DFT results

We ran r2SCAN on LaMgPd4Zn2 (R-3m) and found that its ε″ (interband, 0.5 eV) is 93, its ε″ (interband, 0.75 eV) is 71, its ε″ (interband, 1 eV) is 40, its ε″ (interband, 1.25 eV) is 22, its ε″ (interband, 1.5 eV) is 19 and its ε″ (interband, 2 eV) is 11.

When tetragonal Co₂Sc₃B₂N₃ (I4/mmm) is calculated with r2SCAN, the ε″ (interband, 3 eV) is 10 and the ε″ (interband, 5 eV) is 8.0.